Computed values

tetragonal Ti4WRu3 intermetallic (P4/mmm), (110) slab, film 10.8 angstroms in thickness by GGA-PBEsol → density of states within about 0.2 eV of the Fermi level 0.880 states/eV per atom
orthorhombic vanadium gallium nitride (V3GaN) (Cmcm) by r2SCAN meta-GGA → density of states within about 0.4 eV of the Fermi level 0.705 states/eV per atom
rhombohedral InGa4N2As3 (R3m), (11-20) slab, film 5.6 angstroms in thickness by HSEsol (remark: doubtful: the cell's symmetry or starting geometry may have kept it from a lower structure) → electron affinity 4.3 eV
monoclinic calcium sulfide (Ca6S5) (C2/m) by PET-MAD-S 1.6+D3(BJ) (machine-learned potential) (remark: without LO-TO splitting) → highest zone-center phonon 266 cm⁻¹
orthorhombic hafnium zirconium tantalum silicide (Hf2ZrTaSi2) (Fmm2), (110) slab, film 6.7 angstroms in thickness by GGA-PBEsol → work function 3.6 eV
GeRhTe3, neutral Ge on the Te site in a sheet, cell size N_atoms = 30 by r2SCAN meta-GGA → height between the outermost atoms 3.334 Å, mean outward shift of the defect site's first shell of neighbours -0.033 Å, largest shift of a host atom 0.411 Å
monoclinic InAl2Ga3PAs5 (Cm) by TPSS (remark: doubtful: it includes the strain energy of another functional's geometry) → formation energy -0.4 eV per atom
monoclinic scandium chromium telluride (ScCr2Te4) (C2/m) by TASK → density of states within about 0.2 eV of the Fermi level 0.321 states/eV per atom, spin polarisation near the Fermi level 99.94 %, largest spin moment on one atom 3.784 μB
Ag7HgAl4 (C2/m), far pair by MACE-MPA-0 (machine-learned potential) → interaction energy of the pair (negative for attraction) 0.006 eV
rhombohedral hafnium nitride (Hf3N) (R-3c), substitutional Ti impurity at the Hf site, 1 out of 24 by DFT-LDA (remark: doubtful: it includes the strain energy of another functional's geometry) → substitution energy 0.2 eV
tetragonal WRu2Ga intermetallic (P4/mmm), (110) slab, film 4.2 angstroms in thickness by DFT-LDA → density of states within about 0.2 eV of the Fermi level 0.798 states/eV per atom
tetragonal Rh4Co intermetallic (I4/m), neutral Co vacancy, cell size N_atoms = 30 by GGA-PBEsol → mean outward shift of the defect site's first shell of neighbours -0.014 Å, largest shift of a host atom 0.032 Å
monoclinic gallium carbide (Ga4C3) (C2/m) by r2SCAN meta-GGA (remark: doubtful: two programs disagree under PBEsol) → volume 12 Å³ per atom
tetragonal Na5BrI4 (I4/mmm), substitutional Se impurity at the I site (site 2 of 2), 1 out of 12 by HSE06 hybrid DFT → substitution energy 2.3 eV
tetragonal yttrium scandium indium nitride (YScIn2N4) (I-4m2), (100) slab, film 11.8 angstroms in thickness by r2SCAN meta-GGA → ionization energy 4.0 eV
osbornite (titanium mononitride), substitutional Ni impurity at the Ti site, 1 out of 16 by LDA (VWN) → density of states within about 0.4 eV of the Fermi level 0.470 states/eV per atom, spin polarisation near the Fermi level -10.93 %, net spin moment of the cell 1.343 μB, largest spin moment on one atom 0.945 μB
cubic Y2ZnAl intermetallic (Fm-3m) by r2SCAN+SOC → density of states within about 0.4 eV of the Fermi level 0.568 states/eV per atom
rhombohedral Al8PAs7 (R3), neutral P self-interstitial, 64-atom supercell, referenced to the pure elements by r2SCAN meta-GGA → formation energy 2.4 eV
Ca5Bi2O2 (P4/mmm) by SevenNet-0 (machine-learned potential) → elastic constant C44 24.68 GPa, highest zone-centre vibration of the computed cell 364.4 cm⁻¹, Poisson's ratio (Hill average) 0.293, longitudinal speed of sound in a polycrystal 4.061 km/s, transverse speed of sound in a polycrystal 2.198 km/s, elastic Debye temperature 250.3 K
trigonal Ni9HfTi8 intermetallic (P31m) by MACE-MPA-0 (machine-learned potential) → elastic Debye temperature 257.4 K
cubic MoCr intermetallic (Pm-3m), (110) slab, film 6.3 angstroms in thickness by MS-PBEl → work function 4.6 eV
Mo2SiGe3 (Cm), (010) surface, 8.2 Å film by r2SCAN meta-GGA → work function 4.8 eV
BeZnTe2 (Pmc21), neutral Zn-on-Te antisite (site 1 of 2), 32-atom cell by SCAN+rVV10 → net spin moment of the cell 2 μB
tetragonal BaAl2Sn2 intermetallic (I4/mmm) by GGA-PBEsol → formation energy -0.3 eV per atom
hexagonal titanium copper silicide (Ti2Cu3Si) (P63/mmc) by HSE06 hybrid DFT → calculated band gap 0.0 eV
trigonal Pd3Ni3GeSi2 (P31m), substitutional Sb impurity at the Si site, 1 out of 6 by MGGAC → density of states within about 0.4 eV of the Fermi level 0.238 states/eV per atom
tetragonal IrPdNi4Ge4Si2 (I4mm) by r2SCAN meta-GGA → bulk modulus 157 GPa
orthorhombic zinc orthostannate (Cmmm) by evGW0@r2SCAN → calculated band gap 2.6 eV
monoclinic barium iridium oxide (Ba2Ir3O8) (C2/m), (110) slab, film 11.1 angstroms in thickness by SG4 → density of states within about 0.2 eV of the Fermi level 0.524 states/eV per atom
tetragonal hafnium titanium carbide (HfTi2C3) (I4/mmm), (100) slab, film 9.4 angstroms in thickness by HSE06 hybrid DFT (remark: doubtful: it includes the strain energy of another functional's geometry) → surface energy 3.7 J/m²
monoclinic barium calcium silver sulfide (Ba2CaAg2S4) (C2/m), (010) slab, film 6.1 angstroms in thickness by HSE06 hybrid DFT → ionization energy 3.5 eV
orthorhombic BaO6Cl2 (Fdd2), (010) slab, film 13.3 angstroms in thickness by SCAN+rVV10 → ionization energy 7.6 eV